* HfO2 (Pca21), vacancy of O, charge +1, spin 1/2, on the O site with 3 Hf at a mean 2.10 Å, about C1 symmetry, nucleus: Hf with 6 O at 2.01 to 2.22 Å, 3.95 Å from the atom with the most spin: DD-PBE0 on HSE06 geometries (remark: hardly checked against measurements for such a metal; the electron may be partly the host's own; the orbital term is left out, and may be large; the isotropic part lacks core polarization) ¹⁷⁷Hf Fermi contact hyperfine interaction 55.0 MHz, ¹⁷⁷Hf anisotropic hyperfine parameter b (A∥ = a + 2b) 7.56 MHz